When breakdown of SiCl₃N(CH₃)₂ already adsorbed on Co/Si-terminated CoSi₂(110) into N(CH₃)₂* and SiCl₃* is calculated with RPBE//rev-vdW-DF2 (remark: not checked against measurements), the ΔE of reaction with adsorbates at infinite separation is -0.57 eV. When the reaction CHCHCH* → C2H2* + CH* on Ni/Si-terminated NiSi(010) (axes b < a < c) is calculated with r2SCAN+rVV10//rev-vdW-DF2 (remark: not checked against measurements), the ΔE of reaction with adsorbates at infinite separation is -0.22 eV. We ran r²SCAN on Cu on In's site at the perfect screw dislocation in InP (space group F4̄3m) (Burgers vector 1/2⟨110⟩, line along ⟨110⟩, core structure: glide set, reconstructed with a double period, one defect per 16.7 Å of line) and found that its nearest-neighbour distance of Cu in the bulk, charge state -2 is 2.31 Å and its Löwdin atomic charge on Cu in the bulk (q = -2) is 0.76 e. We ran optB88-vdW//rev-vdW-DF2 on the reaction Ru(C2H5)Cp(CO)2* → Ru(C2H5)(CO)2* + (Cp)* on Ru(0001) precovered with 10.1 O per nm² (1.59 nm² cell) (remark: the same calculation in rev-vdW-DF2 missed its lab check on clean surfaces' barriers; a lower path may have been missed; DFT didn't follow the whole path) and found that its forward activation barrier from the adsorbed reactant is 1.50 eV and its E_a,app (from the gas-phase reactant) is 0.27 eV. We ran LC-ωPBE-D3(BJ)/SMD//B3LYP-D4 on the reaction in which HCl cleaves the Ti–N bond of Ti(OH)₃-NHTi(OH)₃, a model fragment of an oxidised titanium nitride surface, in an aqueous medium (1 M pre-complexed etchant, +3 explicit H2O, new metal-ligand bond forms first) (remark: this method missed its lab check; includes the metal's uptake of water; the metal may hold too few waters; forms with a further bridge, which can be much lower, were left out) and found that its free energy of the pre-reaction complex with respect to the isolated reactants at 25 °C is -59.6 kJ mol⁻¹, its G_rel of the intermediate after coordination of a new non-water ligand to the metal and before bond cleavage (25 °C, reference: separated reactants) is -56.4 kJ mol⁻¹ and its free energy of the product complex with respect to the isolated reactants at 25 °C is -113.8 kJ mol⁻¹. We ran LDA on Ga-Lu co-doped wurtzite AlN with 12.5% Ga and 12.5% Lu on the cation sites (0 GPa, one Al₃₆Ga₆Lu₆N₄₈ quasirandom supercell, lowest of the unconstrained ferroelectric switching paths found, 48 formula units) (remark: not checked against measurements) and found that its transition-state energy for polarization switching, relative to the initial polar state is 82.3 meV per formula unit. When an added C atom (bonded to 1 N at 1.56 Å and 3 C at 1.63 to 1.71 Å; 2.3 Å into the 4H-SiC from the interface) at C on Si's site (charge 0; 2.3 Å into the 4H-SiC from the interface) in a stack of nitrided SiO2 on 4H-SiC(11-20) is calculated with HSE (remark: one small model of the interface), the q_IAO(C) in the ground state is 0.19 e. When the vacancy–Ga complex (V_O–Ga_Ti) in rutile TiO₂ (space group P4₂/mnm) (charge 0, spin 1/2, about C1 symmetry, nucleus: O with 3 Ti at 1.86 to 2.02 Å, 2.02 Å from the atom with the most spin) is calculated with PBEsol on HSE06 geometries (remark: the defect's images may have set the spin's place), the ¹⁷O A_iso is 4.33 MHz, the anisotropic ¹⁷O hyperfine coupling constant b (A∥ = a + 2b) is -1.97 MHz and the ∫(ρ↑ − ρ↓) dV over the atom's Voronoi cell is 0.011 electrons. When the Li–Ca complex (Li_Al–Ca_Al) in AlN (charge 0, spin 1/2, about C1 symmetry, nucleus: Ca with 5 N at 2.21 to 2.89 Å, part of the defect, 2.48 Å from the atom with the most spin) is calculated with r2SCAN on HSE06 geometries (remark: the isotropic part lacks core polarization), the ⁴³Ca Fermi contact coupling is -4.71 MHz and the anisotropic ⁴³Ca hyperfine constant b (A∥ = a + 2b) is -1.59 MHz. We ran HSE on an interfacial Ge dangling bond (Si₂Ge back-bonds) at SiO₂ on unstrained Si₀.₇₅Ge₀.₂₅(001) (1.4 Å into the Si0.75Ge0.25 from interface 1, total charge 0, reaction: Ge• + HF → Ge-F + H) (remark: one path at one site in one model; not checked against measurements) and found that its total-energy change from separated reactants to separated products is 1.48 eV. We ran HSE on one excess H₂O, molecular or hydrolysed into two hydroxyls, in a-GaZnO (Ga:Zn = 1:2) (remark: a learned potential made the glass; not checked against measurements, and a related check on crystals missed) and found that its site-to-site standard deviation beside voids of the dissociated-minus-intact energy (two hydroxyls minus whole molecule) is 0.24 eV. We ran r2SCAN molecular dynamics on one impact of a neutral 35 eV Ar atom on non-crystalline Al₂O₃ with F, in reconstructed form (normal incidence, aimed 0.1 Å from the highest atom (F), path passing 0.07 Å from F 1.3 Å above the top and 0.98 Å from Al at the top, slab at 0 K, depth below the host's highest atom (negative above)) (remark: one trajectory, not a mean; a learned potential made the glass) and found that its potential energy gained by the system at time 1 fs is -0.01 eV, its potential energy gained by the system at time 6 fs is 0.14 eV, its potential energy gained by the system at time 11 fs is 2.11 eV, its potential energy gained by the system at time 17.2 fs is 12.89 eV, its potential energy gained by the system at time 18.3 fs is 13.89 eV and its potential energy gained by the system at time 30.9 fs is 7.88 eV. When the gas-phase dissociation ScCl3(NMe3)⁺ (in loosely held pieces) → ScCl3 + NMe3⁺ is calculated with ωB97M-V//ωB97X-D3(BJ) (remark: not checked against measurements), the energy of dissociation at 0 K is 0.35 eV. When the reaction H2O(g) → OH* + H* (dissociative adsorption) at two top atoms that face each other across a trough (bare Si and bare Si) on H/Si(110) surface, H-covered everywhere but the reaction site (1.25 nm² slab cell) is calculated with r2SCAN+rVV10, the ZPE shift of the initial-state adsorption energy (before reaction) is 0.03 eV and the zero-point energy correction to the reaction energy from the separated reactants to the product is 0.01 eV. When the Zn–F complex (Zn_In–F_O) in cubic In₂O₃ (charge +1, spin 1/2, on the In site with 6 O at a mean 2.19 Å, about C1 symmetry, nucleus: In with 6 O at 2.12 to 2.39 Å, 4.78 Å from the atom with the most spin) is calculated with DD-PBE0 on HSE06 geometries, the e²Qq/h of ¹¹⁵In is -112 MHz and the ∫(ρ↑ − ρ↓) dV over the atom's Voronoi cell is -0.003 electrons. When P trapped at a vacancy in Al (space group Fm3̄m) (equilibrium vacancies, 1 bar PH₃ + 1 bar H₂, compound formation excluded) is calculated with r2SCAN+rVV10 on rescaled r2SCAN geometries (remark: not checked against measurements; beyond the dilute limit, so only a formal value), the log₁₀ c_eq (dissolved P atoms per host atom, T = 400 °C) is -0.6 and the log₁₀ c_eq (dissolved P atoms per host atom, T = 800 °C) is 0.8. When a single Cu adatom on the Ta(110) surface whose outermost layer is one-quarter Cr is calculated with transition-state theory on PBEsol (remark: not checked against measurements; the search for paths was incomplete; a saddle lies slightly off the traced path; the added element's arrangement is assumed; the prefactor is assumed, and may be tenfold off), the site-exchange rate per path with a top-layer atom, 25 °C is 1.7e-07 s⁻¹, the site-exchange rate per path with a top-layer atom, 100 °C is 0.0012 s⁻¹, the site-exchange rate per path with a top-layer atom, 250 °C is 27 s⁻¹ and the site-exchange rate per path with a top-layer atom, 400 °C is 7100 s⁻¹. When Cd diffusing by the vacancy mechanism in TaC (space group Fm3̄m) (Ta-site substitutional–vacancy pair, vacancy also on the Ta site) is calculated with r²SCAN (remark: not checked against measurements; an upper bound; activation energies built on it missed their lab check), the activation energy for migration in three dimensions is 5.15 eV and the highest transition-state energy among the impurity hops, referenced to the ground-state impurity–vacancy complex is 1.32 eV. When an O atom (neighbours Ga at 1.81 Å (which has 4 O), In at 2.10 Å (6 O), In at 2.27 Å (5 O); 3.37 Å from the defect) at an O vacancy (charge 0; the missing O was bonded to 4 In; nearest metals In at 1.8 Å, In at 1.9 Å, In at 1.9 Å, In at 3.6 Å and In at 3.7 Å) in amorphous In-Ga-Zn oxide (In:Ga:Zn = 5:1:3) is calculated with LAK with a full core hole on r2SCAN geometries (remark: such values missed their lab check; a learned potential made the glass), the O K-edge XANES onset shift (same atom, with defect minus without) is 0.00 eV and the O K-edge absorption centroid shift relative to the same atom without the defect is 0.21 eV. We ran G0W0@ωB97X-D3(BJ)//ωB97X-D3(BJ) on gaseous PMe3 (name: trimethylphosphine) and found that its negative of the energy of occupied level 7 relative to vacuum, counted from the highest, degenerate levels grouped is 17.6 eV. We ran DD-r2SCAN on Hf on Si's site next to a vacancy of N in beta-Si3N4 (space group P63/m) (on the N site with 3 Si neighbours at a mean 1.73 Å, net spin 1 μB at charge +2 and 0 μB at charge +1) (remark: one charge is never the lowest (negative U)) and found that its E(2+/+) - E_VBM is 0.76 eV and its E_CBM - E(2+/+) is 6.19 eV. When CH adsorbed on Ir(211) precovered with 5.5 O per nm² (1.09 nm² cell) is calculated with rev-vdW-DF2, the smallest bond length between C of the adsorbate and Ir of the surface is 2.01 Å and the r(C–H) within the adsorbate is 1.10 Å. We ran RPBE on rescaled PBEsol geometries on a free-standing 0.73 nm thick (110) film of Ni (space group Fm-3m) (6 atomic layers, 300 K, current along [1-10]) (remark: not checked against measurements) and found that its ballistic Landauer conductance per width is 15.1 G₀/nm, its G_ballistic/A is 1.56 ×10¹⁵ S/m², its conductance per unit cross section relative to bulk in the ballistic limit is 0.892, its (σ/τ)/(σ/τ)_bulk at equal constant τ is 0.907 and its G↑/(G↑ + G↓) in the ballistic limit (↑ = majority spin) is 33 %. When a polar o-phase (Pca21) Hf₀.₅Zr₀.₅O₂ (100) film with 6 layers of metal ions and vacuum on both sides (polar axis c, Hf and Zr in alternate planes, 1×2 cell, bare, doped with 2 N for O and 1 O vacancy per 51 Å² cell, dopants in the second cation layer at the face with the lower vacuum level before doping) is calculated with r2SCAN+rVV10 (remark: not checked against measurements), the average change in bond vectors upon doping, cation layer 1 counted from the side whose vacuum level is higher before doping is 0.01 Å, the average change in bond vectors upon doping, cation layer 2 counted from the side whose vacuum level is higher before doping is 0.03 Å, the average change in bond vectors upon doping, cation layer 3 counted from the side whose vacuum level is higher before doping is 0.05 Å, the average change in bond vectors upon doping, cation layer 4 counted from the side whose vacuum level is higher before doping is 0.17 Å, the average change in bond vectors upon doping, cation layer 5 counted from the side whose vacuum level is higher before doping is 0.50 Å and the average change in bond vectors upon doping, cation layer 6 counted from the side whose vacuum level is higher before doping is 0.61 Å. When the reaction WF5* → WF4* + F* (further dissociation; following WF6 → WF5* + F*; the grafted W is bonded to two O of the surface) on adsorbate-free monoclinic HfO₂(1̄11) (1.31 nm² slab cell) is calculated with HSE06-D3(BJ)//r2SCAN+rVV10 (remark: not checked against measurements; the saddle may be that of another motion), the reaction barrier is 0.24 eV, the energy barrier of the reverse step is 1.06 eV and the overall energy barrier (largest rise from any state to a later one) is 0.24 eV. When the surface reaction Rh(CH₂CHCH₂)(CO)₂_ads → Rh(CH₂CHCH)(CO)₂_ads + H_ads on Rh(211) with 7.5 × 10¹⁴ cm⁻² of preadsorbed CO (simulation cell of 1.07 nm² in the surface plane) is calculated with harmonic transition-state theory on RPBE//rev-vdW-DF2 (remark: the layer rearranges into a higher form than its reference, and a lower one may exist; the barrier may be too high, as the path starts above the reactants' lowest state; may be too fast, as any rise to the separated fragments isn't counted; the reactant is unbound in this method, so this means little), the log10 of the forward rate constant in s⁻¹ at 200 °C is 4.0, the log10 of the forward rate constant in s⁻¹ at 300 °C is 5.5 and the log10 of the forward rate constant in s⁻¹ at 400 °C is 6.6. We ran r²SCAN on B on W's site in amorphous WSi2 (mean over sites) (remark: a learned potential made the glass) and found that its net atomic charge of B from Bader analysis is -1.52 e, its Bader atomic volume of B is 12.8 Å³, its magnetic moment of the boron atom, m(B) is 0 μ_B and its shortest interatomic distance from B is 2.03 Å. We ran r²SCAN on an O atom (bonded to 1 In and 3 Zn at 1.95 to 2.12 Å) (the lower in coupling of 2 such) in amorphous oxide of In and Zn in the atomic ratio 1:3 (quenched, defect-free, sample ID 6) (remark: such values missed their lab check; a learned potential made the glass) and found that its ¹⁷O quadrupole coupling C_Q (eQV_zz/h) is -2.64 MHz and its EFG asymmetry parameter η is 0.70. When the reaction Ti(CH3)Cl3* + SiH3* → Ti(CH3)Cl2* + SiH3Cl* on Si/Ti-terminated Ti5Si3(0001) is calculated with r2SCAN+rVV10//rev-vdW-DF2 (remark: the same calculation in rev-vdW-DF2 missed its lab check; run without spin, with rev-vdW-DF2's change with spin added; the program warned about an electronic state; a lower minimum lies just before the saddle; no saddle was found on the path), the proposed-path barrier height with the reactants adsorbed far apart as the zero of energy is 1.18 eV. We ran RPBE-D3//r2SCAN+rVV10 on OH/m-ZrO₂(001) (clean surface) (undissociated, 0.93 molecules/nm²) (remark: not checked against measurements; the surface is metastable, as it has a lower form; a bond of the surface opens) and found that its E_slab+ads − E_slab − E_ads,free is -2.09 eV. We ran RPBE on r2SCAN geometries on one impact of a neutral 50 eV Ar atom on Mo(110), with half a layer of O in threefold hollows (2×1) (incident along the normal, on a line that passes 0.72 Å from O 1.1 Å above the top and 0.97 Å from Mo 0.1 Å below the top, slab at 0 K, at the moment of the greatest force on the projectile) (remark: not checked against measurements; one trajectory, not a mean) and found that its potential energy change ΔE_pot from the resting slab and far-off projectile is 33.15 eV. We ran ωB97X-D3(BJ) on gaseous Ga(CH3CH(CH3)O)F2 and found that its electric dipole moment is 3.01 D.